First-principles data

According to B3LYP-D4/C-PCM, the second transition state in the aqueous cleavage of the Hf-N bond of Hf(NH2)3-NHHf(NH2)3 (a cluster model of a nitrogen-rich nitride of Hf) by F⁻ (3 further explicit waters, etchant at 1 mol/L, a path on which the metal first binds the new group; at this point: H transfer) has a Hf–N_LG distance (LG: leaving group) of 2.369 Å and a magnitude of the imaginary vibrational frequency of 992 cm^-1.
At the B3LYP-D4/C-PCM level, the second transition state in the aqueous cleavage of the Hf-N bond of Hf(NH2)3-NHHf(NH2)3 (a cluster model of a nitrogen-rich nitride of Hf) by HF2⁻ (3 further explicit waters, etchant at 1 mol/L, a path on which the metal first binds the new group; at this point: H transfer) shows a Hf–N_LG distance (LG: leaving group) of 2.252 Å and a magnitude of the imaginary vibrational frequency of 1140 cm^-1.